formula  symmetry  case  method  result
wurtzite ZnO  P63mc  Li on Zn's site next to N on O's site, charge -1, spin 1/2, about C3v symmetry  PBEsol on HSE06 geometries  sum of Li atomic spin populations 0.04 electrons; sum of N atomic spin populations 0.75 electrons; sum of O atomic spin populations 0.13 electrons; sum of Zn atomic spin populations 0.08 electrons
rock-salt magnesium oxide  -  Li-Ti pair (Li_Mg–Ti_Mg), 0 charge state, S = 1/2, symmetry close to Cs  PBEsol on HSE06 geometries  sum of Li atomic spin populations 0.00 electrons; sum of Mg atomic spin populations 0.02 electrons; sum of O atomic spin populations 0.12 electrons; sum of Ti atomic spin populations 0.85 electrons